We ran optB86b-vdW on r2SCAN geometries on Mn migration by the vacancy mechanism in NiAl (Pm-3m) (on Ni's site, paired with a vacancy of Ni) (remark: the same calculation in r2SCAN missed its lab check; an upper bound) and found that its activation energy of diffusion at a fixed vacancy concentration is 2.49 eV.